{"compound": "C₁₂H₁₈N₂O₄", "space_group": "P1̄, No. 2", "method": "r2SCAN+rVV10", "energy above hull [meV/atom]": 182, "cohesive energy [eV/atom]": 4.62, "density [g/cm³]": 1.44}
{"compound": "polydymite (Ni₃S₄)", "method": "r²SCAN", "log moment slope with log volume": 11.8, "hydrostatic bulk modulus [GPa]": 99.0}
{"compound": "ZnScTe", "space_group": "R3̄m, No. 166", "method": "r2SCAN+rVV10", "electrons per atom (filled shells, Te 5p)": 4.7, "band centre from the Fermi level (filled shells, Te 5p) [eV]": -3.05}
{"compound": "Na₄Tl₃AgO₈", "space_group": "C2/m, No. 12", "method": "r²SCAN", "hole mass (along b) [m_e]": 0.86, "hole mass (at 26° from the normal to the ab plane) [m_e]": 11}